Calculated properties

According to hybrid DFT (HSE06), N at the O position paired with Ti at the Zr position in monoclinic ZrO2 (charge +2, spin 1/2, on the O site with 3 Zr at a mean 2.09 Å, about C1 symmetry, nucleus: Ti with 6 O at 1.92 to 2.28 Å and 1 N at 2.02 Å, part of the defect, 2.02 Å from the atom with the most spin) (remark: transition-metal guests' couplings missed their lab check; much of the isotropic part may be the PAW potential's error; the orbital term is left out, and may be large) has a principal ⁴⁷Ti hyperfine value (smallest in size) of 0.23 MHz, a principal ⁴⁷Ti hyperfine value (middle in size) of 1.38 MHz, a principal ⁴⁷Ti hyperfine value (largest in size) of 1.96 MHz and a core-polarization part of the isotropic ⁴⁷Ti hyperfine coupling of -2.44 MHz. According to r2SCAN ΔSCF on r2SCAN+rVV10 geometries, an O atom (bonded to C, and to Zn of the surface; accepting an H bond from O) of intact adsorbed CO on hydroxylated wurtzite ZnO(0001), with 5.6 bridging OH per nm² (coverage 0.92 per nm²) (remark: the slab has an unscreened polarization field; the slab's own field lowers the top's lines by roughly 0.2 eV against the substrate's; a bond of the surface opens) has a core-level O 1s binding energy (from the vacuum level of the adsorbate-free surface, calibrated to one measured line) of 534.31 eV, a core-level O 1s binding-energy shift (relative to the substrate's own line) of 1.03 eV and an initial-state part of the O 1s shift (relative to the substrate's own line) of 0.31 eV. According to DFT (r2SCAN), S on C's site next to interstitial H in C in Fd-3m (net spin 1 μB at charge 0 and 0 μB at charge -1) (remark: one charge would lose its carrier to a band; this method missed its lab check) has a transition level above valence band (0/-1) of 4.55 eV and a transition level below conduction band (0/-1) of -0.19 eV. At the rev-vdW-DF2 level, Ru(cyclo[CH2CHCHCHCHCH]) adsorbed on Ru(10-15) precovered with 13.3 O atoms per nm² (1.35 nm² cell) (remark: this method missed its lab check on clean surfaces; an adsorbate's ring lies on the surface, and has nearly left its metal; the search may have missed a lower arrangement of the layer; it binds differently on the clean surface) shows a change in adsorption energy from the clean surface (positive if weaker) of 1.77 eV. At the G0W0@ωB97X-D3(BJ)//ωB97X-D3(BJ) level, gaseous SnMeBr2 (name: dibromo(methyl)tin) (remark: not checked against measurements) shows a binding energy of occupied level 7 (counted from the highest, with levels of like energy grouped) of 11.7 eV, a binding energy of occupied level 8 (counted from the highest, with levels of like energy grouped) of 11.9 eV, a binding energy of occupied level 9 (counted from the highest, with levels of like energy grouped) of 12.1 eV, a binding energy of occupied level 10 (counted from the highest, with levels of like energy grouped) of 12.2 eV, a binding energy of occupied level 11 (counted from the highest, with levels of like energy grouped) of 15.0 eV and a binding energy of occupied level 12 (counted from the highest, with levels of like energy grouped) of 15.4 eV. According to optB86b-vdW on r2SCAN geometries, Ga diffusing by the vacancy mechanism in WC in P-6m2, No. 187 (on W's site, paired with a vacancy of W) (remark: the same calculation in r2SCAN missed its lab check) has an activation energy of diffusion at a fixed vacancy concentration of 2.65 eV. At the r2SCAN on HSE06 geometries level, Sc at the Hf position paired with W at the Hf position in monoclinic HfO2 in P2_1/c, No. 14 (charge -1, spin 1, about C1 symmetry, nucleus: Hf with 7 O at 2.04 to 2.24 Å, 3.41 Å from the atom with the most spin) (remark: hardly checked against measurements for such a metal; the isotropic part lacks core polarization) shows an isotropic ¹⁷⁷Hf hyperfine coupling a of 5.52 MHz and an axial ¹⁷⁷Hf hyperfine coupling b (A∥ = a + 2b) of 0.18 MHz. According to r2SCAN+rVV10, an individual Ni adatom on Co(0001) at +3% (tensile) in-plane biaxial strain (remark: this method missed its lab check on metal adatoms) has an adsorption energy from the free atom (negative if bound) of -3.788 eV. According to RPBE on r2SCAN geometries, Pd diffusing by the vacancy mechanism in MoC in P-6m2, No. 187 (on C's site, paired with a vacancy of C) (remark: the same calculation in r2SCAN missed its lab check; an upper bound) has an activation energy of diffusion at a fixed vacancy concentration of 1.94 eV. At the optB88-vdW on rev-vdW-DF2 geometries level, an ordered monolayer of the carboxylic acid C5H10O2 (R-COOH → RCOO* + ½ H2, R = butyl) on bare Pd(111) surface (remark: this kind of calculation missed its lab check; r2SCAN+rVV10's magnetism here may be an artefact) shows a packing density with the lowest energy per molecule (out of 3.81, 4.36 and 5.09) of 4.36 molecules/nm². According to HSE06 (partly with r2SCAN force constants) + T-matrix and Boltzmann transport, the Cl interstitial in hexagonal GaN (charge +1, no free-carrier scattering, 1e20 defects/cm³) (remark: the same calculation in r2SCAN missed its lab check on dopants that give free carriers; the defect's scattering is probably a little low; rough, as a distortion around the defect is nearly unstable) has a lattice thermal conductivity at 300 K (perpendicular to c) of 62.0 W/(m K) and a lattice thermal conductivity at 300 K (along c) of 55.9 W/(m K). According to rev-vdW-DF2//r2SCAN+rVV10, the reaction O-Pd(acac)* + N2H4 → O-Pd(NHNH2)* + Hacac (co-reactant's ligand exchange; following O-H* + Pd(acac)2 → O-Pd(acac)* + Hacac; the grafted Pd is bonded to one O and one OH of the surface) on hydroxylated α-cristobalite SiO2(101) (single silanols, 4.9 OH/nm²) (1.63 nm² cell) (remark: r2SCAN+rVV10 missed its lab check on barriers; a barrierless path may exist; the path ends above the lowest product, and the step's own rise may be far lower) has an overall barrier (largest rise from any state to a later one, desorption included) of 2.38 eV. At the r2SCAN molecular dynamics level, a recoiling B atom in BN in F-43m (bonded to 4 N, 184-atom cell at 0 K, kicked along [0.34 0.92 -1], 49° from pointing at a bonded neighbour, on a line that passes 0.6 Å from the B atom 2.5 Å ahead) (remark: not checked against measurements) shows an energy stored in the relaxed damage (after a recoil of 74 eV) of 14.16 eV. At the r2SCAN on r2SCAN+rVV10 geometries level, a free-standing (110) film of 8 cation layers cut from cubic (fluorite, Fm-3m) CeO2 (with 2 HCl taken up on each face per 42 Å² cell) (remark: not checked against measurements; sensitive to the arrangement of H) shows a magnitude of the difference between its faces' vacuum levels of 0.19 eV. At the DFT (r2SCAN) level, Be at the Ga position in zinc-blende GaP (charge -1, Td symmetry, local vibrational mode: the highest of 3, 3-fold degenerate) shows a share of the mode's kinetic energy (on the defect's Be) of 0.82, a share of the mode's kinetic energy (on a P 2.22 Å from the defect's Be, the highest in share of 4 such) of 0.04, a share of the mode's kinetic energy (on a P 2.22 Å from the defect's Be, the 2nd highest in share of 4 such) of 0.04, a share of the mode's kinetic energy (on a P 2.22 Å from the defect's Be, the 3rd highest in share of 4 such) of 0.04 and a share of the mode's kinetic energy (on a P 2.22 Å from the defect's Be, the 4th highest in share of 4 such) of 0.04. According to B3LYP-D4/C-PCM, the first intermediate (INT1) of the Si(OH)F2-GeH3 + OH⁻ reaction in water (Si–Ge bond cleavage, cluster model of SiGe) (3 further explicit waters, etchant at 1 mol/L, associative path; at this point: adduct) has a Si-Ge distance (bond to the leaving group) of 2.396 Å. According to optB88-vdW//rev-vdW-DF2, the reaction Rh(acac)(cod)* + O* → Rh(cyclo[CH2CH2CHCHCH2CHCHCH])(acac)* + OH* on Rh(211) precovered with 7.9 O per nm² (1.78 nm² cell, acac: acetylacetonate, cod: 1,5-cyclooctadiene) (remark: the same calculation in rev-vdW-DF2 missed its lab check on clean surfaces' barriers; the surface itself rearranges; the layer rearranges into a higher form than its reference, and a lower one may exist) has an activation barrier from the separately adsorbed reactants of 1.92 eV. At the DFT (r2SCAN) level, an O atom (bonded to 1 In and 2 Ga; 2.85 Å from the defect) at an O vacancy (charge 0; the missing O was bonded to 3 In and 1 Ga; nearest metals In at 2.0 Å, In at 2.1 Å, In at 2.1 Å, Ga at 2.3 Å and Ga at 4.0 Å) in amorphous ternary oxide containing indium and gallium in a mole ratio of 2 to 1 (remark: such values missed their lab check; a learned potential made the glass; it may ionize in a larger cell) shows a quadrupole coupling C_Q of ¹⁷O of 4.95 MHz and a field-gradient asymmetry η of 0.23. At the DFT (r2SCAN) level, an O atom (bonded to 1 In, 1 Ga and 1 Zn; 3.51 Å from the defect) at an O vacancy holding two H (charge +2; as one H on metal and a hydroxyl; the missing O was bonded to 2 Ga and 1 Zn; nearest metals Ga at 1.9 Å, Ga at 2.2 Å, Zn at 2.6 Å, Ga at 3.0 Å and Ga at 3.6 Å) in non-crystalline In–Ga–Zn oxide with [In]:[Ga]:[Zn] = 1:4:1 (remark: such values missed their lab check; a learned potential made the glass) shows a quadrupole coupling C_Q of ¹⁷O of 5.82 MHz and a field-gradient asymmetry η of 0.44. According to r2SCAN+rVV10, a shorted capacitor of wurtzite Al0.67Sc0.33N (0001) between Al(111) electrodes (8 cation planes thick, ordered alloy with zigzag chains of the rarer cation, fcc Al strained to fit the film, abrupt single-domain model, polarized from bottom to top, with one N vacancy in the outermost layer at the top interface, one per 55 Å², neutral cell, planes counted from the interface that the polarization points away from) (remark: not checked against measurements; an electrode reconstructed) has a defect-induced band shift relative to the Fermi level in cation plane 1 of -0.01 eV, a defect-induced band shift relative to the Fermi level in cation plane 2 of -0.03 eV, a defect-induced band shift relative to the Fermi level in cation plane 3 of -0.06 eV, a defect-induced band shift relative to the Fermi level in cation plane 4 of -0.10 eV, a defect-induced band shift relative to the Fermi level in cation plane 5 of -0.15 eV and a defect-induced band shift relative to the Fermi level in cation plane 6 of -0.17 eV. At the r2SCAN on HSE06 geometries level, As at the Ge position paired with As at the Ge position in rutile GeO2 (charge +1, spin 1/2, about C2v symmetry, nucleus: Ge with 6 O at 1.85 to 1.92 Å, 2.87 Å from the atom with the most spin) (remark: this charge is never the stable one; the isotropic part lacks core polarization) shows an isotropic ⁷³Ge hyperfine coupling a of -28.1 MHz and an axial ⁷³Ge hyperfine coupling b (A∥ = a + 2b) of -0.05 MHz. According to DFT (PBEsol), the band of the antisymmetric N-C stretch of CH3 bonded to N (one mode per cell) at the reacting site after the step Ge-H* + SiMe3(NMe2) → Ge-NMe2* + SiHMe3 on Ge(100)-(2×1) with the dangling bond of each dimer atom saturated by H (1.3 nm² cell) (remark: the product may have lower forms) has a mean length of the stretching bonds of 1.447 Å. At the TASK level, an O vacancy near the interface of HfO2 on In-terminated InP(001) (2.1 Å into the amorphous HfO2 from interface 1, the upper cation-terminated (001) face of InP against HfO2, at a site bonded to 3 Hf) (remark: one site in one model; includes a wider rearrangement of the stack; the carrier is trapped on other atoms nearby; not converged with the cell's size; a lower structure may be missing; the same calculation in HSE06 missed its lab check) shows an effective correlation energy U (charge +1) of -3.45 eV. According to PBEsol on r2SCAN geometries, Ga at the Si position in NbSi2 in P6_222, No. 180 (remark: not checked against measurements) has a solution energy (against bulk Ga and bulk Si) of 0.52 eV. At the hybrid DFT (HSE06) level, an O vacancy with added H near the interface of amorphous SiO2 on β-Ga2O3(-201) (1.0 Å into the β-Ga2O3 from interface 1) (remark: one site in one model; a nearby site is lower; a lower state of another sort isn't counted; the passivant doesn't stay bonded at the defect; includes a wider rearrangement of the stack; its depth differs with its charge; not checked against measurements) shows a passivation reaction energy (negative if exothermic) exchanging atoms with H2 molecules (Fermi level at mid-gap of β-Ga2O3) of -2.19 eV. At the DFT (r2SCAN) level, the 11 O atoms (those within 4 Å of the defect) at interstitial H (charge -1; as H on metal; nearest metals Zn at 1.6 Å, Zn at 1.6 Å, In at 2.9 Å, In at 2.9 Å and In at 3.2 Å) in amorphous ternary oxide containing indium and zinc in a mole ratio of 1 to 1 (remark: not checked against measurements; a learned potential made the glass; usually not the lowest form at this charge; includes a lasting rearrangement of the glass; without the cell's charged background, about 0.2 eV higher per unit of positive charge) shows a mean initial-state O 1s binding-energy shift (relative to the same atoms without the defect) of -0.18 eV. At the optB88-vdW//rev-vdW-DF2 level, the reaction Ir(CH3C(O)CHC(CH2)O)(acac)2* → Ir(acac)2* + CH3C(O)CHC(CH2)O* on Ir(100) (acac: acetylacetonate) (remark: the same calculation in rev-vdW-DF2 missed its lab check; the barrier may be too low, as DFT didn't follow the whole path) shows an activation barrier from the adsorbed reactant of 0.84 eV. According to ωB97M-V/SMD//B3LYP-D4, the NH3-assisted oxidation by H2O2 in water of the Ge-Si bond in a Ge(SiH3)3-SiH3 cluster representing SiGe (3 further explicit waters, etchant at 1 mol/L, its parts already together, multistep oxidation) (remark: this method missed its lab check; ωB97M-V's barriers for Ge and SiGe are far above those from measured etch rates) has a Gibbs energy barrier at 25 °C (largest rise from the reactants or any minimum reached first) of 63.9 kJ/mol and a log10 of the Eyring rate per bond in s⁻¹ (25 °C, 1 mol/L of preassociated etchant) of 1.6. According to DFT (PBEsol), perovskite BaZrO3 with 1 Ce for Zr in 8 formula units (stress-free, space group R-3, pseudocubic axes a ≤ b ≤ c, single domain at 0 K and fixed strain) (remark: the same calculation in r2SCAN+rVV10 missed its lab check) has a mean static permittivity of 57.2, a static permittivity along a of 57.2, a static permittivity along b of 57.2 and a static permittivity along c of 57.2. According to DFT (r2SCAN), V on Ru's site in RuSi in Pm-3m (remark: not checked against measurements; the lone guest isn't fully relaxed) has a solution energy (against bulk V and bulk Ru) of 1.02 eV. According to LDA on r2SCAN+rVV10 geometries, the Cu(111)/w-Al0.86B0.14N(0001)/Cu(111) capacitor in short circuit (8 cation planes thick, ordered alloy with zigzag chains of the rarer cation, fcc Cu strained to fit the film, abrupt single-domain model) (remark: the same calculation in r2SCAN+rVV10 missed its lab check; the electrode is strained by up to 6.1%; includes any change in the interface's bonding) has a change in the electron barrier on polarization switching (pointing away from the electrode minus toward it) of 0.60 eV. At the PBE0-D3(BJ)/SMD//B3LYP-D4 level, the aqueous-phase oxidation of SiH2(OH)-SnH3 (a cluster representing SiGeSn) at the Si-Sn bond by the HO2⁻ ion (3 further explicit waters, etchant at 1 mol/L, multistep oxidation) (remark: this method missed its lab check) shows a Gibbs energy of the intermediate relative to the separated reactants (adduct, 25 °C) of -13.4 kJ/mol and a Gibbs energy of the second transition state relative to the separated reactants (Sn-O forms, Si-Sn breaks, O-O breaks and H transfer, 25 °C) of 2.8 kJ/mol.